DFT results

1. LaCuHf2N4 (Cmcm, orthorhombic): DFT-r2SCAN √⟨u²⟩ per Cartesian component for La at 298 K 0.067 Å, √⟨u²⟩ per Cartesian component for Cu at 298 K 0.069 Å, √⟨u²⟩ per Cartesian component for Hf at 298 K 0.061 Å, √⟨u²⟩ per Cartesian component for N at 298 K 0.069 Å
2. AuBe5-type HfNi5: DFT-r2SCAN √⟨u²⟩ per Cartesian component for Hf at 298 K 0.064 Å, √⟨u²⟩ per Cartesian component for Ni at 298 K 0.075 Å
3. MnInCrO4 (Imma, orthorhombic): r2SCAN+U √⟨u²⟩ per Cartesian component for Mn at 298 K 0.076 Å, √⟨u²⟩ per Cartesian component for In at 298 K 0.067 Å, √⟨u²⟩ per Cartesian component for Cr at 298 K 0.061 Å, √⟨u²⟩ per Cartesian component for O at 298 K 0.073 Å
4. CdS (P63mc): r2SCAN+rVV10 √⟨u²⟩ per Cartesian component for Cd at 298 K 0.138 Å, √⟨u²⟩ per Cartesian component for S at 298 K 0.124 Å
5. Ca8N4S (F-43m, cubic): DFT-r2SCAN √⟨u²⟩ per Cartesian component for Ca at 298 K 0.104 Å, √⟨u²⟩ per Cartesian component for N at 298 K 0.104 Å, √⟨u²⟩ per Cartesian component for S at 298 K 0.122 Å
6. ScGaO3 (C2/c, monoclinic): DFT-r2SCAN √⟨u²⟩ per Cartesian component for Sc at 298 K 0.068 Å, √⟨u²⟩ per Cartesian component for Ga at 298 K 0.066 Å, √⟨u²⟩ per Cartesian component for O at 298 K 0.076 Å
7. Li6Zr2O7 (C2/c): DFT-r2SCAN √⟨u²⟩ per Cartesian component for Li at 298 K 0.113 Å, √⟨u²⟩ per Cartesian component for Zr at 298 K 0.060 Å, √⟨u²⟩ per Cartesian component for O at 298 K 0.093 Å
8. Ra2MgCl6 (P2_1/c, monoclinic): r2SCAN+rVV10 √⟨u²⟩ per Cartesian component for Ra at 298 K 0.140 Å, √⟨u²⟩ per Cartesian component for Mg at 298 K 0.119 Å, √⟨u²⟩ per Cartesian component for Cl at 298 K 0.141 Å
9. cubic perovskite cesium calcium fluoride (Pm-3m, cubic): DFT-r2SCAN √⟨u²⟩ per Cartesian component for Cs at 298 K 0.120 Å, √⟨u²⟩ per Cartesian component for Ca at 298 K 0.084 Å, √⟨u²⟩ per Cartesian component for F at 298 K 0.134 Å
10. SrLaMgTaO6 (Pc): DFT-r2SCAN √⟨u²⟩ per Cartesian component for Sr at 298 K 0.081 Å, √⟨u²⟩ per Cartesian component for La at 298 K 0.077 Å, √⟨u²⟩ per Cartesian component for Mg at 298 K 0.069 Å, √⟨u²⟩ per Cartesian component for Ta at 298 K 0.057 Å, √⟨u²⟩ per Cartesian component for O at 298 K 0.085 Å
11. A-site-ordered spinel LiFeCr4O8: r2SCAN+U √⟨u²⟩ per Cartesian component for Li at 298 K 0.096 Å, √⟨u²⟩ per Cartesian component for Fe at 298 K 0.062 Å, √⟨u²⟩ per Cartesian component for Cr at 298 K 0.058 Å, √⟨u²⟩ per Cartesian component for O at 298 K 0.068 Å
12. double perovskite LiPr2OsO6: DFT-r2SCAN √⟨u²⟩ per Cartesian component for Li at 298 K 0.121 Å, √⟨u²⟩ per Cartesian component for Pr at 298 K 0.075 Å, √⟨u²⟩ per Cartesian component for Os at 298 K 0.060 Å, √⟨u²⟩ per Cartesian component for O at 298 K 0.083 Å
13. lead(IV) sulfide (I4/mcm, tetragonal): DFT-r2SCAN √⟨u²⟩ per Cartesian component for Pb at 298 K 0.155 Å, √⟨u²⟩ per Cartesian component for S at 298 K 0.118 Å
14. C2H6ClCuSe (P2_1/c, monoclinic): r2SCAN+rVV10 √⟨u²⟩ per Cartesian component for Cu at 298 K 0.172 Å, √⟨u²⟩ per Cartesian component for C at 298 K 0.183 Å, √⟨u²⟩ per Cartesian component for H at 298 K 0.261 Å, √⟨u²⟩ per Cartesian component for Se at 298 K 0.146 Å, √⟨u²⟩ per Cartesian component for Cl at 298 K 0.178 Å
15. MgGaVO4 (P4122): r2SCAN+U √⟨u²⟩ per Cartesian component for Mg at 298 K 0.067 Å, √⟨u²⟩ per Cartesian component for Ga at 298 K 0.058 Å, √⟨u²⟩ per Cartesian component for V at 298 K 0.056 Å, √⟨u²⟩ per Cartesian component for O at 298 K 0.066 Å
16. 6R-calcium disilicide: DFT-r2SCAN √⟨u²⟩ per Cartesian component for Ca at 298 K 0.094 Å, √⟨u²⟩ per Cartesian component for Si at 298 K 0.084 Å